We ran PET-MAD-S 1.6 (machine-learned potential) on CaPdBN in P4/nmm and found that its ΔEf is -1.06 eV per atom.
We ran HSE on BaSr4Ca8 in C2/m (remark: doubtful: it includes the strain energy of another functional's geometry) and found that its ΔEf is 0.04 eV per atom.
We ran SG4 on the MgZrSe2 (11-20) surface in P63/mmc (t_film = 9.3 Å) and found that its workfunction is 3.51 eV.
We ran GGA-PBEsol on a neutral scandium monovacancy (6-fold site) in Sc2ZnO4 in R3m (periodic cell with 28 atoms) and found that its total spin moment ms of the cell is 3 μ_B and its largest on-site spin moment is 0.521 μ_B.
We ran HSE on the Y2Sb (100) surface in I4/mmm (t_film = 4.4 Å) (remark: doubtful: it includes the strain energy of another functional's geometry) and found that its surface energy σ is 0.96 J m⁻².
When a copper substitutional on aluminum in D019 trititanium aluminide (1-in-12 replacement) is calculated with DFT-LDA (remark: doubtful: the moment doesn't fit the electron count, so bands are partly filled on this k-mesh), the total spin moment ms of the cell is 0.506 μ_B and the largest on-site spin moment is 0.036 μ_B.
When neutral antisite rhodium on the aluminum sublattice (next to 10 Al and 1 Ru) in RuRhAl12 in Amm2 (periodic cell with 28 atoms) is calculated with HSE, the D(E) averaged from about 0.4 eV below to about 0.4 eV above EF is 0.227 states/eV per atom.
We ran r²SCAN on the (110) surface of Rb3CrH6 in Fm-3m (9.3 Å film) and found that its E_vac − E_CBM is 1.55 eV.
We ran rVV10 on a bismuth substitutional on tellurium (site 7 of 7) in WMo3STe7 in P1 (1-in-28 replacement) (remark: doubtful: it relaxed to a cell whose proportions differ from the given one's by over 8%) and found that its total spin moment ms of the cell is 0.781 μ_B and its largest on-site spin moment is 0.230 μ_B.
When a chlorine substitutional on sulfur (site 3 of 3) in RbTlS5 in Cm (1-in-20 replacement) is calculated with HSE, the substitution energy is 0.15 eV.
We ran HSE on a neutral Zr vacancy in ZrNi4Ag in F-43m (24-atom cell, from the pure elements) (remark: doubtful: it includes the strain energy of another functional's geometry) and found that its E_f is 3.89 eV.
We ran PBEsol+DMFT on the ZrTi4Co (110) surface in P4/mmm (t_film = 4.2 Å) and found that its largest long-lived d-shell local moment in the paramagnetic state is 0.176 μ_B, its largest instantaneous d-shell magnetic moment is 1.685 μ_B and its quasi-particle mass in units of the bare band mass is 1.200.
When Cu substituting for Ir in Mg4IrZn in I4/mcm (1 in 8) is calculated with MACE-MPA-0 (machine-learned potential), the substitution energy is 1.16 eV.
When the (11-20) surface of MgSc2Au4In in R-3m (11.7 Å film) is calculated with SOGGA, the D(E) averaged from about 0.2 eV below to about 0.2 eV above EF is 0.544 states/eV per atom.
We ran HISS on an aluminum substitutional on cobalt (8-fold site) in Co5Si3 in P63/mcm (1-in-20 replacement) (remark: doubtful: the cell isn't fully relaxed) and found that its D(E) averaged from about 0.4 eV below to about 0.4 eV above EF is 0.127 states/eV per atom, its spin polarisation of the electronic states near the Fermi level is 23.32 %, its total spin moment ms of the cell is 22.06 μ_B and its largest on-site spin moment is 1.568 μ_B.
We ran GGA-PBEsol on Sn2Si5C6Ge in R3m and found that its ΔEf is 0.30 eV per atom.
When the (100) surface of Nb7Mo in I4/mmm (4.6 Å film) is calculated with r²SCAN+D3(BJ)-ATM, the workfunction is 4.46 eV.
When θ-TaN in P-6m2 is calculated with HSE12s, the D(E) averaged from about 0.4 eV below to about 0.4 eV above EF is 0.025 states/eV per atom.
We ran r²SCAN on the Ag5Cu2 (100) surface in C2/m (t_film = 9.5 Å) and found that its D(E) averaged from about 0.2 eV below to about 0.2 eV above EF is 0.293 states/eV per atom.
We ran PET-OMat-S (machine-learned potential) on UCuAs2 in P4/nmm and found that its ΔEf is -0.48 eV per atom.
We ran HSE on the Y4CuZn2Ga (11-20) surface in R-3m (t_film = 12.4 Å) (remark: doubtful: it includes the strain energy of another functional's geometry) and found that its surface energy σ is 1.12 J m⁻².
We ran DFT-LDA on the VPt7 (100) surface in I4/mmm (t_film = 3.9 Å) and found that its theoretical bandgap is 0.00 eV.
When the Cs2TcBr6 (111) surface in Fm-3m (t_film = 12.1 Å) is calculated with GGA-PBEsol, the D(E) averaged from about 0.2 eV below to about 0.2 eV above EF is 1.457 states/eV per atom.
We ran HSEsol on the Zr3CoSi2 (100) surface in Pnma (t_film = 10.5 Å) and found that its workfunction is 4.04 eV.